MnZnRbF6 in Imma, orthorhombic
functional: DFT (r2SCAN)
highest spin moment of any atom: 3.740 μB

NiScSi in Pnma, orthorhombic
functional: DFT (PBE)
highest spin moment of any atom: 0.000 μB

VHfS4 in C2/m, monoclinic, (001)-layered antiferromagnetic order
functional: PBE+D3(BJ)
highest spin moment of any atom: 0.829 μB
total energy referenced to the ferromagnetically initialised calculation: 43.40 meV per V atom

Ni2In in P63/mmc, on the lattice of Cu2In
functional: DFT (PBEsol)
highest spin moment of any atom: 0.000 μB

rutile VO2 in P42/mnm, tetragonal
functional: HSEsol
highest spin moment of any atom: 0.828 μB

CuCoMn3O6 in R-3c
functional: DFT (r2SCAN)
highest spin moment of any atom: 4.400 μB

CrLaO3 in R-3c, rhombohedral
functional: DFT (PBEsol)
highest spin moment of any atom: 2.486 μB
lab value: CrLaO3 (Pnma): ordered moment = 2.45 μB (for Cr, 4.2 K)

SbFeS3 in R3c, rhombohedral
functional: DFT (PBEsol)
remark: doubtful
highest spin moment of any atom: 0.396 μB

FeCdPBr, 2D slab
functional: hybrid DFT (HSE06)
remark: not the ground state
highest spin moment of any atom: 3.026 μB

ZnMnS2 in Cm, monoclinic
functional: DFT (PBEsol)
highest spin moment of any atom: 4.572 μB

CoScRbF6 in Imma, orthorhombic
functional: DFT (r2SCAN)
highest spin moment of any atom: 2.760 μB

Mn4SeTe3 in P-6m2
functional: DFT (PBE)
highest spin moment of any atom: 4.035 μB

IrTiBr6 in C2, monoclinic
functional: hybrid DFT (HSE06)
highest spin moment of any atom: 0.897 μB

HgCr2Al2O7 in C2/c
functional: PBE+U
highest spin moment of any atom: 2.940 μB

V3Mn3Ga5 in P63/mmc
functional: DFT (PBE)
highest spin moment of any atom: 2.670 μB

FeCaSi2O6 in C2/c, monoclinic, under biaxial strain of +1% in the (100) plane
functional: DFT (PBEsol)
highest spin moment of any atom: 3.403 μB
total energy per atom referenced to zero strain: 1.213 meV per atom
mean in-plane normal stress in the tension-positive convention: 1.734 GPa